First-principles data

Ti6IrCu (Pm-3) by revPBE => average DOS within approximately ±0.2 eV of the Fermi level 1.340 states/eV per atom
intermetallic Fe4CoPt5 (No. 123), uniaxial strain ε = -1.5% along [100] by PBEsol => average DOS within approximately ±0.2 eV of the Fermi level 0.726 states/eV per atom, spin polarization around the Fermi energy -40.83 %, largest atomic spin magnetic moment 2.862 Bohr magnetons, stress along the uniaxial loading direction (positive for tension) -6.362 GPa
AlB3N2As2 (No. 156) by r²SCAN+rVV10 => average DOS within approximately ±0.2 eV of the Fermi level 0.175 states/eV per atom
intermetallic LiMg (No. 123), keeping the LiBi lattice by WC => average DOS within approximately ±0.2 eV of the Fermi level 0.432 states/eV per atom, average Fermi velocity 9.382 10⁵ m/s
copper fluoride (CuF2) (No. 136) by LDA => average DOS within approximately ±0.2 eV of the Fermi level 1.020 states/eV per atom
alpha-Ti2O3, uniaxial strain ε = +1% along [11-20] by revPBE (remark: doubtful) => average DOS within approximately ±0.2 eV of the Fermi level 0.402 states/eV per atom
NiAl (R-3m) by PBEsol => average DOS within approximately ±0.2 eV of the Fermi level 0.387 states/eV per atom, average Fermi velocity 6.471 10⁵ m/s
In4NSb3 (No. 8) by PBEsol => average DOS within approximately ±0.2 eV of the Fermi level 0.205 states/eV per atom